Simulation summary

crystal  symmetry  system  functional  volume occupied by a single inserted H atom [Å3]  difference in total cell magnetic moment (with minus without one interstitial H atom) [μ_B]
Hg4BeSe5  I-4  interstitial H  r2SCAN+rVV10  19.3  0.00
BaMn2P2  I4/mmm  H interstitial  r2SCAN  -0.1  0.00
NbGe  P213  H interstitial  r2SCAN  1.5  0.00
Pt5Cu3  R-3m  H interstitial  r2SCAN  3.3  0.00